Calculated properties

Q: What does HSE06 hybrid DFT give for a Ba_Hf-H_i pair in baddeleyite-type HfO2 (charge 0, spin 1/2, about C1 symmetry, nucleus: O with 1 O at 2.04 Å and 4 Hf at 2.12 to 2.77 Å, with the most spin) (remark: this charge is never the stable one)?
A: The oxygen-17 hyperfine interaction tensor eigenvalue closest to zero is 2.06 MHz, the intermediate-magnitude principal value of the ¹⁷O hyperfine tensor is 3.77 MHz, the largest-magnitude principal value of the ¹⁷O hyperfine tensor is -259 MHz and the core contribution to the ¹⁷O Fermi contact term is 75.2 MHz.